DFT-r2SCAN predicts that FeIr₃Ga₂ (P4/mmm, tetragonal) has a states at Fermi level with spin-orbit coupling of 0.26 per eV per atom.
DFT-r2SCAN predicts that NdNi₂Sb₂ (P4/nmm, tetragonal) has a states at Fermi level with spin-orbit coupling of 0.41 per eV per atom.